DFT results

| compound | space group | functional | result |
|---|---|---|---|
| Au2HfIn | P4/mmm | r²SCAN | absolute local spin moment on Hf including SOC 0.27 Bohr magnetons |
| Mg3Zr | P4/nmm | r²SCAN | E_f 0.00 eV atom⁻¹ |
| Ga₃Zn₅Sr₂ | P-4m2 | r²SCAN | 4d-projected local density of states at the Fermi level per eV per strontium atom 0.68; 3d-projected local density of states at the Fermi level per eV per zinc atom 0.010; 4s-projected local density of states at the Fermi level per eV per gallium atom 0.048; 4p-projected local density of states at the Fermi level per eV per gallium atom 0.40 |
| Co₈HfMg₃ | R3m | r²SCAN | E_f -0.07 eV atom⁻¹ |